Simulation summary

## elemental silicon (Si), Sn_Si-Zn_Si pair, charge -1, spin 1/2, about C3v symmetry, nucleus: Si with 4 Si at 2.35 to 2.36 Å, 3.91 Å from the atom with the most spin, mean of 3 alike
HSE06 results
atomic spin population (Voronoi partitioning): 0.029 electrons
integrated s spin density inside the atomic PAW sphere: 0.002 electrons
spin-up minus spin-down p occupation in the atom's PAW sphere: 0.011 electrons
d-projected spin magnetization within the atom's PAW sphere: 0.001 electrons

## (001)-oriented polar orthorhombic Hf0.5Zr0.5O2 (space group Pca2_1) between short-circuited titanium-terminated TiN(111) electrodes, 8 cation planes thick, ordered alloy, rock-salt TiN strained to fit the film, abrupt single-domain model, polarization counted from cubic fluorite, with 1/6 O removed for each outermost cation at its top interface, polarized away from the top interface
r²SCAN+rVV10 results
remark: the same calculation in HSE06 missed its lab check; the film became distorted at an interface
n-type SBH (polarization away from the interface): 0.82 eV
electron Schottky barrier height with polarization pointing toward the interface: 0.50 eV
Φp (P pointing away from the interface): 3.76 eV
hole barrier height for polarization directed toward the interface: 4.07 eV

## oxygen vacancy in amorphous In–Ga–Zn–O (In:Ga:Zn = 5:1:6), average for O sites with 2 In, 1 Ga and 1 Zn nearest neighbors
r²SCAN results
remark: a learned potential made the glass; not checked against measurements
energy relative to the average O site, charge +2: 0.05 eV

## AlN(0001), with NH2 on three in four of the top Al atoms and NH3 on the rest, etch step *Al + *NH2 + HF(g) → *Al-F + NH3(g) (HF turning NH2 into NH3), 1.00 nm² cell
RPBE//r²SCAN+rVV10 results
remark: not checked against measurements; a higher saddle may lie on the way; the polar slab has an unscreened field; the saddle covers only a later part of the step; the saddle covers only part of the step
reverse barrier from the adsorbed products: 1.11 eV

## monoclinic zirconium(IV) oxide (P2_1/c), Fe_Zr center, charge -1, spin 5/2, about C1 symmetry, nucleus: O with 1 Fe at 1.97 Å and 2 Zr at 2.07 to 2.14 Å, 1.97 Å from the atom with the most spin
r²SCAN on HSE06 geometries results
¹⁷O quadrupole coupling constant: -2.07 MHz
atomic spin population (Voronoi partitioning): 0.162 electrons

## In-Ga-Zn oxide (amorphous, 1:1:2 metal atomic ratio), O atom (bonded to 2 In and 1 Ga at 1.88 to 2.07 Å), melt-quench model no. 3, without defects
r²SCAN results
remark: such values missed their lab check; a learned potential made the glass
nuclear quadrupole coupling constant C_Q of ¹⁷O: 4.21 MHz
EFG asymmetry parameter η: 0.49

## Al(N(CH3)2)Cl adsorbed on Al/Rh-terminated RhAl(110)
rev-vdW-DF2 results
shortest Al–Rh bond length between adsorbate and surface: 2.53 Å
shortest aluminum-aluminum bond from adsorbate to surface: 2.70 Å
shortest N–Al bond length between adsorbate and surface: 2.05 Å
intra-adsorbate Al–N bond length: 1.94 Å
intra-adsorbate C–N bond length: 1.48 Å
intra-adsorbate Al–Cl bond length: 2.14 Å

## reduced-density amorphous InGaZnO4 (ρ = 5.24 g cm⁻³), O atom (bonded to 1 In and 2 Ga; 2.59 Å from the defect) at interstitial H (charge -1; as H on metal; nearest metals In at 1.7 Å, Ga at 2.7 Å, Zn at 3.0 Å, Zn at 3.3 Å and Ga at 3.5 Å)
HSE06 on r²SCAN geometries results
remark: such values missed their lab check; a learned potential made the glass; usually not the lowest form at this charge
nuclear quadrupole coupling constant C_Q of ¹⁷O: 6.34 MHz

## alpha-quartz silicon(IV) oxide, B_Si-P_Si pair, charge +1, spin 1/2, about C1 symmetry, nucleus: P with 4 O at 1.51 to 1.54 Å, part of the defect, 3.87 Å from the atom with the most spin
HSE06 results
remark: the isotropic part lacks core polarization
eigenvalue of A(³¹P) closest to zero: -2.06 MHz
middle principal phosphorus-31 HFC value by magnitude: -3.17 MHz
³¹P A-tensor principal component of greatest magnitude: -3.24 MHz

## In-Ga-Zn oxide (amorphous, 1:1:4 metal atomic ratio), O atom (bonded to 1 In and 3 Zn at 1.90 to 2.33 Å), melt-quench model no. 3, without defects
LAK on r²SCAN geometries results
remark: such values missed their lab check; a learned potential made the glass
nuclear quadrupole coupling constant C_Q of ¹⁷O: -0.95 MHz

## gas-phase ion-pair formation e⁻ + MgCpH → MgCp⁺ + H⁻ + e⁻
ωB97M-V//ωB97X-D3(BJ) results
remark: not checked against measurements
thermodynamic energy threshold E_thr at 0 K: 8.82 eV

## bare Pt(111), reaction [C5H6O2]H* + Hf(NMe2)4 → [C5H6O2]Hf(NMe2)3* + HNMe2 (Hf(NMe2)4 = tetrakis(dimethylamido)hafnium) at a full inhibitor layer of acetylacetone (enol) (bound by Hacac → C5H7O2* + ½ H2; 2.4 per nm²), 1.67 nm² cell
r²SCAN+rVV10 results
transition-state H–N distance (reacting atoms): 1.88 Å
transition-state Hf–O distance (reacting atoms): 3.54 Å
transition-state O–H distance (reacting atoms): 1.01 Å
transition-state Hf–N distance (reacting atoms): 2.11 Å

## tetragonal (P42/nmc) ZrO2 with Ni on 3.12% of the cation sites and compensating vacancies on 1.56% of the O sites, stress-free, one quasi-random Zr31NiO63 cell
r²SCAN+rVV10 results
remark: not checked against measurements
shortest cell edge in the pseudocubic setting: 5.078 Å
intermediate axis length of the pseudocubic unit cell: 5.078 Å
longest pseudocubic axis: 5.183 Å

## the reaction Al(C2H5)(MeCp)* → Al(MeCp)* + C2H5* on Al/Sc-terminated Al3Sc(111)
harmonic transition-state theory on optB88-vdW//rev-vdW-DF2 results
remark: the same calculation in rev-vdW-DF2 missed its lab check on barriers
log10 of the forward rate constant in s⁻¹ at 200 °C: 5.2
log10 of the forward rate constant in s⁻¹ at 300 °C: 6.4
log10 of the forward rate constant in s⁻¹ at 400 °C: 7.3
log10 of the reverse rate constant in s⁻¹ at 300 °C, per site at unit coverages: 6.4

## Mo(110) with adsorbed cyclo-CH(CH2CH3)CH2CH2CH2CH2
rev-vdW-DF2 results
change in zero-point energy upon adsorption: -0.08 eV
net Bader charge of the adsorbate: -0.10 e
work-function difference between the surface with and without the adsorbate, one adsorbate per 1.12 nm²: -0.75 eV
highest adsorbate normal-mode frequency (harmonic approximation): 3017 cm⁻¹

## β-ZrF4(100) slab, reaction Zr(OCH3)2* + 2 F* → Zr vacancy + ZrF2(OCH3)2(g) at a top Zr atom (originally bonded to 6 F), 1.54 nm^2 surface supercell
ωB97M-V//r²SCAN+rVV10 results
remark: not checked against measurements; a state may be metastable
desorption energy of the etching product: 4.07 eV

## Si–Si bond cleavage in the SiGe cluster model SiH2(OH)-Si(SiH3)(GeH3)2 by F⁻ in aqueous solution, explicit solvation by 3 further H2O, 1 mol dm⁻³ etchant, by an associative mechanism
LC-ωPBE-D3(BJ)/SMD//B3LYP-D4 results
remark: this method missed its lab check; the change with temperature is unreliable
log10 of the Eyring rate constant per bond (s⁻¹) at 80 °C and 1 M etchant: 0.6

## electron-impact fragmentation of IrCl2 gas into the cation IrCl⁺ and the atomic anion Cl⁻
CCSD(T)//ωB97X-D3(BJ) results
remark: not checked against measurements
thermodynamic energy threshold E_thr at 0 K: 9.47 eV

## isolated system of one neutral neon atom and one neutral aluminum atom, lowest-energy state found, with respect to the isolated atoms
scalar-relativistic ωB97M-V results
remark: not checked against measurements
interatomic potential at 1.5 Å: 3.493 eV
interatomic potential at 1.6 Å: 2.481 eV
interatomic potential at 1.8 Å: 1.336 eV
interatomic potential at 2 Å: 0.745 eV
interatomic potential at 2.2 Å: 0.410 eV
interatomic potential at 2.4 Å: 0.217 eV

## indium gallium oxide (amorphous, 3 In per 1 Ga), O atom (bonded to 2 In and 1 Ga at 1.93 to 2.16 Å), melt-quench model no. 4, without defects
r²SCAN with semicore states results
remark: such values missed their lab check; a learned potential made the glass
nuclear quadrupole coupling constant C_Q of ¹⁷O: 3.48 MHz

## non-crystalline SiC hydrogenated to 42 at.% H (cell formula Si40C44H60), reaction Si-CH3 + NH3 → Si-NH2 + CH4 of one molecule with one Si-CH3 bond, at one 1.87 Å bond picked for a low transition state, with the attacked Si bonded to 1 H and 3 C, and the leaving C to 3 H and 1 Si at angles of 107°, 112° and 114° to the bond
PBE0-D3(BJ) on r²SCAN+rVV10 geometries results
remark: the same calculation in r2SCAN+rVV10 missed its lab check on reaction energies; the glass is a bond-switching model
reaction energy E_rxn (w.r.t. the isolated molecule and bare glass, by-product outgassed, negative if downhill): -0.56 eV

## wurtzite AlN with Si on 6.25% of the cation sites and compensating vacancies on 2.08% of the cation sites, (0001) film at 0% biaxial strain, one quasi-random Al44Si3N48 cell, single domain
r²SCAN+rVV10 results
remark: not checked against measurements
e33 piezoelectric coefficient: 1.51 C m⁻²
e31 piezoelectric coefficient: -0.58 C m⁻²
e15 piezoelectric coefficient: -0.32 C m⁻²
e31,f: -1.00 C m⁻²

## gas-phase reaction MoF5(OEt) → MoF5 + OEt
r²SCAN-D4//PBE0-D3(BJ) results
remark: not checked against measurements
ΔH_diss(298 K) of the bond: 291.1 kJ mol⁻¹

## amorphous In-Ga-Zn oxide (In:Ga:Zn = 3:1:2), In atom (neighbours O at 2.07, 2.10, 2.11, 2.21 and 2.41 Å; nearest metal Zn at 3.01 Å; 2.28 Å from the defect) at an O vacancy (charge +1; the missing O was bonded to 4 In; nearest metals In at 1.9 Å, In at 2.2 Å, In at 2.3 Å, In at 2.4 Å and Ga at 3.4 Å)
HSE06 on r²SCAN geometries results
remark: not checked against measurements; a learned potential made the glass; it may ionize in a larger cell; this method's Ga and In couplings were 30 to 70% too small in two measured radicals; the isotropic part lacks core polarization
¹¹⁵In isotropic hyperfine coupling constant: 122 MHz
weakest principal hyperfine coupling to the indium-115 nucleus: 116 MHz
¹¹⁵In hyperfine coupling tensor principal component (intermediate in magnitude): 117 MHz
largest-magnitude eigenvalue of the In-115 hyperfine matrix: 134 MHz

## In-Ga-Zn oxide (amorphous, 1:3:2 metal atomic ratio), O atom (of a hydroxyl; neighbours Ga at 1.99 Å (which has 5 O), Ga at 2.00 Å (4 O), In at 2.44 Å (6 O); H at 0.970 Å; 0.97 Å from the defect) at interstitial H (charge +1; as a hydroxyl; nearest metals Ga at 2.5 Å, Ga at 2.6 Å, In at 2.9 Å, In at 3.3 Å and Zn at 3.5 Å), 1 eV line broadening, absolute energy scale set by the measured peak of ZnO
r²SCAN with a full core hole results
remark: such values missed their lab check; a learned potential made the glass
onset energy of the oxygen K-edge NEXAFS spectrum at the 0.25 Mb level: 533.82 eV
centroid energy of the O K-edge absorption spectrum between 528 and 548 eV: 539.38 eV
1st peak energy in O K-XANES (of 2 peaks): 535.8 eV
energy position of oxygen K-edge XANES peak 2 of 2: 546.1 eV

## theta-aluminum(III) oxide, Va_Al center, charge -1, spin 1, on the Al site with 4 O at a mean 1.77 Å, about C2h symmetry, nucleus: O with 2 Al at 1.89 Å, with the most spin, mean of 2 alike
r²SCAN on HSE06 geometries results
remark: in a test radical the isotropic part was over 25% off the all-electron value
¹⁷O isotropic hyperfine coupling constant: -51.2 MHz
b(¹⁷O) in A∥ = a + 2b: -63.8 MHz

## dissociation of adsorbed SiHCl3 into SiCl3* and H* on Si-terminated Mo3Si(110)
r²SCAN+rVV10//rev-vdW-DF2 results
remark: the same calculation in rev-vdW-DF2 missed its lab check; the saddle is mainly another motion than the bond's breaking; the top lies below the separated reactants or products
forward activation barrier from the adsorbed reactant: -0.01 eV
apparent activation barrier, referenced to the gas-phase reactant: -0.53 eV

## the gas-phase oxidative addition Ir(CH2CHCH2)(CO)3 + SiH2Cl2 → Ir(CH2CHCH2)(SiH2Cl)Cl(CO)3
ωB97X-D3(BJ) results
net charge on the Ir atom in reactant 1 by Hirshfeld partitioning: 0.07 e
second reactant's reacting Si–Cl bond length: 2.04 Å
Mayer bond order of the reacting Si-Cl bond in the second reactant: 1.18
q(Si) (Hirshfeld, second reactant): 0.35 e

## gas-phase reaction Mo((CH3)3CN)2(N(CH3)2)2 → MoH((CH3)3CN)2(N(CH3)2) + CH3NCH2
transition-state theory on ωB97M(2)//PBE0-D3(BJ) with Lindemann falloff results
remark: the same calculation in ωB97M-V missed its lab check on main-group rates
log10 of the rate constant in s⁻¹ at 300 °C in 100 Pa of N2: -5.1

## the intermediate in the aqueous cleavage of the Ge-Ge bond of GeH2(OH)-GeH3 (a cluster model of germanium) by HF2⁻, 3 further explicit waters, etchant at 1 mol/L, direct path with no adduct; at this point: with the bond broken and a new group on the center
ωB97M-V/SMD//B3LYP-D4 results
Wiberg bond index of the Ge–Ge bond to the leaving group: 0.04
IAO charge on the central Ge atom: 1.23 e
IAO partial charge of the leaving germanium atom: -0.38 e
Ge-F Wiberg bond order (new bond): 0.59

## RhCl(CO)2 on Rh(211)
detailed balance with unit sticking on RPBE//rev-vdW-DF2 results
remark: the same calculation in rev-vdW-DF2 missed its lab check on binding energies; some starts fell apart, so it may be short-lived
log10 of the thermal desorption rate constant k_des in s⁻¹ at 200 °C: -10.0
log10 of the thermal desorption rate constant k_des in s⁻¹ at 300 °C: -5.2
log10 of the thermal desorption rate constant k_des in s⁻¹ at 400 °C: -1.9

## indium and niobium co-doped o-HfO2 (Pbcn), dopant contents 12.5% In and 12.5% Nb of cation sites, 0 GPa, Hf24In4Nb4O64 quasirandom supercell, single configuration
HSE06 on r²SCAN+rVV10 geometries results
remark: not checked against measurements
calculated band gap (counting any defect levels): 5.02 eV